| Compound | Space group | Theory | Calculated band gap Eg [eV] |
|---|---|---|---|
| CaSnGe | No. 63 | HSE | 0.00 |